| compound | space group | case | method | remark | result |
|---|---|---|---|---|---|
| InBNP | R3m | at 15 GPa | SCAN+rVV10 | - | computed band gap 0.48 eV |
| Cd₄SSeTe₂ | R3m | - | mBEEF | doubtful: it includes the strain energy of another functional's geometry | formation energy -0.60 eV per atom |
| iron disilicide | Fmmm | - | PBEsol+SOC | - | magnetic moment 0.00 μB per atom |
| Cd₂Zr₂Zn | I4/mmm | - | GGA-PBEsol | - | resistivity times mean free path, ρλ (along c) 44.23 10⁻¹⁶ Ω m² |
| HgCd₃STe₃ | P3m1 | on the lattice of HgZn3STe3 | r²SCAN | - | mean distance to the nearest neighbour 2.595 Å; mean distance from the Cd site to its 4 nearest neighbours 2.617 Å |
| Mg₂HfO₄ | C2/m | -0.75% biaxial strain in the (100) plane | r2SCAN+D3(BJ) | - | mean electronic relative permittivity 3.201; long-wavelength refractive index (mean over directions) 1.789 |
| Cs2MoOF5 | I4mm | - | GGA-PBEsol | - | largest spin moment on one atom 0.505 μB |
| SrThCl₆ | R3̄ | +1.5% shear strain between [11-20] and [0001] | r2SCAN+D4 | - | static dielectric constant 7.3 |
| Ca₄BiTe₂Cl | I4/mmm | - | r²SCAN | - | computed smallest direct gap 1.437 eV |
| Hg2InAlCl4 | Cm | - | r²SCAN | - | bulk modulus 9 GPa |
| VNi2Si2 | P4/mbm | - | GGA-PBEsol | - | elastic constant C33 343.2 GPa; elastic constant C44 78.08 GPa; Poisson's ratio (Hill average) 0.307; longitudinal speed of sound in a polycrystal 7.151 km/s; transverse speed of sound in a polycrystal 3.775 km/s; elastic Debye temperature 557.6 K |
| palladium monosulfide | P4₂/mmc | - | GGA-PBEsol | - | bulk modulus 116 GPa |
| Zn₃Si | Cmmm | on the lattice of Cu3Si | HSE | - | density of states within about 0.2 eV of the Fermi level 0.222 states/eV per atom |
| Mo₂Si₃C₅ | R3m | - | r²SCAN | - | density of states within about 0.2 eV of the Fermi level 0.364 states/eV per atom |
| Sn₂AsS | R3̄m | -2.4% uniaxial strain along [11-20] | r²SCAN | - | density of states within about 0.2 eV of the Fermi level 0.455 states/eV per atom; mean Fermi velocity 7.193 10⁵ m/s; uniaxial stress, positive in tension -1.345 GPa |
| delafossite copper indium oxide | R3̄m | +2.4% shear strain between [0001] and [1-100] | SevenNet-0 (machine-learned potential) | - | energy relative to the unstrained cell 0.286 meV/atom; shear stress 0.264 GPa |
| Al₅P₄Sb | Imm2 | - | GGA-PBEsol | - | electron effective mass 0.32 electron masses |
| Zn₃CdAl₂P₂N₈ | P1 | - | HISS | - | volume 10.6 Å³ per atom |
| La5ScIn2N2 | I4/mmm | - | HSE | - | density of states within about 0.4 eV of the Fermi level 0.400 states/eV per atom; shear modulus (Hill average) 49.37 GPa; Young's modulus (Hill average) 121.4 GPa; highest zone-centre vibration of the computed cell 415.8 cm⁻¹; Poisson's ratio (Hill average) 0.230; longitudinal speed of sound in a polycrystal 4.650 km/s |
| MgAg₂GeSe₄ | I4̄ | - | M06-SX | - | computed band gap 1.79 eV |
| SrCu₃S₃O | Pm | - | r²SCAN | - | mean distance from S to its 3 nearest neighbours 2.257 Å |
| zirconium monotelluride | Pnma | on the lattice of TiTe | GGA-PBEsol | - | density of states within about 0.2 eV of the Fermi level 0.445 states/eV per atom |
| MgHgZn₂S₄ | P4̄m2 | - | r²SCAN | - | electron effective mass 0.20 electron masses |
| V₂Se | P4/nmm | - | SCAN+rVV10 | - | volume 15.7 Å³ per atom |